1. Sn12AuPd6 (R-3), Au_i^{0} center, 38-atom cell: HSE06 (remark: doubtful) density of states within about 0.4 eV of the Fermi level 0.385 states/eV per atom
2. AlCo2Ge2 (P-3m1), N_i^{0} center, 30-atom cell: LDA (remark: doubtful: the average over energy may be far from the value at the Fermi level itself, and can even change the other way) density of states within about 0.4 eV of the Fermi level 0.375 states/eV per atom
3. GaIr4Y2Ge3 (P-4m2): optPBE-vdW density of states within about 0.4 eV of the Fermi level 0.520 states/eV per atom
4. Al2Ga4N3AsP2 (R3): MS1 density of states within about 0.4 eV of the Fermi level 0.070 states/eV per atom
5. AlCo2Ge (P4/mmm), Al_Co^{0} center, 32-atom cell: r²SCAN density of states within about 0.4 eV of the Fermi level 0.518 states/eV per atom
6. Au5Pd5Sr2 (Pmmm), Ag_Au center (12-fold site), 1 in 10: PBEsol density of states within about 0.4 eV of the Fermi level 0.466 states/eV per atom
7. Au4PdY (R3m), Cd_Au center (6-fold site), 6.25% Cd: PBEsol density of states within about 0.4 eV of the Fermi level 0.427 states/eV per atom
8. SnZrSe4 (Pmn21), Ta_Zr center, 1 in 4: rVV10 density of states within about 0.4 eV of the Fermi level 0.312 states/eV per atom
9. BaLiCdGa2 (C2): r2SCAN+D4 density of states within about 0.4 eV of the Fermi level 0.546 states/eV per atom
10. Al3AuY4 (P4/mmm), Y_i^{0} center, 32-atom cell: PBEsol (remark: doubtful) density of states within about 0.4 eV of the Fermi level 0.676 states/eV per atom
11. Ru5Nb3Ta2 (P2/m): PBEsol density of states within about 0.4 eV of the Fermi level 0.611 states/eV per atom
12. GaPt6Ba2As (R-3m), Ba_i^{0} center, 30-atom cell: r²SCAN density of states within about 0.4 eV of the Fermi level 0.310 states/eV per atom
13. CoRuTa (P63/mmc), V_Ta^{0} center, 36-atom cell: PBEsol density of states within about 0.4 eV of the Fermi level 0.961 states/eV per atom, spin polarisation near the Fermi level -6.79 %, net spin moment of the cell 2.447 μB, largest spin moment on one atom 0.933 μB
14. Au3Pd (P63/mmc): HISS (remark: doubtful) density of states within about 0.4 eV of the Fermi level 0.234 states/eV per atom
15. Cu2TiHfGe4 (P4mm), V_Ti^{0} center, 32-atom cell: r2SCAN+SOC density of states within about 0.4 eV of the Fermi level 0.393 states/eV per atom
16. Pt4SSe5Te2 (P3m1), Cl_Se center (site 1 of 5), 1 in 15: r2SCAN+rVV10 density of states within about 0.4 eV of the Fermi level 0.310 states/eV per atom